1. PdHf$_{2}$Si$_{2}$ [C2/m, monoclinic]: DFT-r2SCAN bulk modulus 172 GPa